At the DFT-r2SCAN level, the P vacancy at the P core of the 90° Shockley partial in InP (space group F-43m) (Burgers vector 1/6⟨112⟩, line along ⟨110⟩, glide plane (111), core structure: glide set, with the double-period reconstruction, one defect per 16.7 Å of line) (remark: a neighbour fills the vacancy at the core or in the bulk) shows a distance r from the core center, most stable site, charge state -1 of 0.6 angstrom.